Calculated properties

PBEsol ΔSCF on r2SCAN+rVV10 geometries run on amorphous HfO₂ surface with F at an areal density of 6.7 atoms/nm², surface O atom (bonded to H and 3 Hf; 3.3 Å below the adsorbate-free surface's top heavy atom) beside reacted HCl (split into Cl (on Hf) and H (on O)), coverage 0.84 × 10¹⁴ cm⁻² (remark: its lab check passed, but had no case like this; one small patch, and a learned potential made the glass; the surface is metastable, as it has a lower form; other products may be lower) finished: binding energy E_b of the oxygen 1s level with respect to the vacuum level of the surface without adsorbates (calibrated to one measured line) = 537.98 eV, ΔE_B(O 1s) relative to the substrate line = 2.20 eV
HSE06 ΔSCF on r2SCAN+rVV10 geometries run on amorphous SiO₂ surface with F at an areal density of 4.1 atoms/nm², O atom (bonded to H and P; donating an H bond to F) of intact adsorbed BuPO3H2, coverage 0.69 × 10¹⁴ cm⁻² (remark: its lab check passed, but had no case like this; one small patch, and a learned potential made the glass; the surface is metastable, as it has a lower form) finished: binding energy E_b of the oxygen 1s level with respect to the vacuum level of the surface without adsorbates (calibrated to one measured line) = 540.45 eV, ΔE_B(O 1s) relative to the substrate line = 1.65 eV
r2SCAN ΔSCF on r2SCAN+rVV10 geometries run on ZrO₂(-111) (monoclinic, hydroxylated, bridging OH at 4.5 nm⁻²), O atom (bonded to C, and to Zr of the surface; one of 2 alike) of intact adsorbed CO2, coverage 0.75 × 10¹⁴ cm⁻² (remark: its lab check passed, but had no case like this; a bond of the surface opens) finished: binding energy E_b of the oxygen 1s level with respect to the vacuum level of the surface without adsorbates (calibrated to one measured line) = 536.57 eV, ΔE_B(O 1s) relative to the substrate line = 1.91 eV, O 1s initial-state shift vs. the substrate line = 0.71 eV, final-state relaxation term in BE(O 1s) − BE(substrate O 1s) = 1.20 eV